alpha-quartz silicon(IV) oxide, complex formed by a substitutional boron impurity at the silicon site and a substitutional carbon impurity at the oxygen site, charge 0, spin 1/2, about C1 symmetry, nucleus: B with 2 O at 1.35 to 1.36 Å and 1 C at 1.55 Å, part of the defect, 1.55 Å from the atom with the most spin; r2SCAN on HSE06 geometries (remark: in a test radical the isotropic part was over 25% off the all-electron value); ¹¹B Fermi contact term A$_{iso}$ -37.3 MHz; dipolar hyperfine coupling T of ¹¹B (A∥ = a$_{iso}$ + 2T) 1.80 MHz
c-boron nitride, interstitial nitrogen, charge 0, spin 1/2, about D2 symmetry, nucleus: B with 4 N at 1.54 to 1.58 Å, 2.5 Å from the atom with the most spin, mean of 4 alike; PBEsol on HSE06 geometries; ¹¹B Fermi contact term A$_{iso}$ 0.87 MHz; dipolar hyperfine coupling T of ¹¹B (A∥ = a$_{iso}$ + 2T) 0.88 MHz; ¹¹B quadrupolar coupling constant C$_{Q}$ -0.25 MHz; atomic spin population (Voronoi partitioning) 0.000 electrons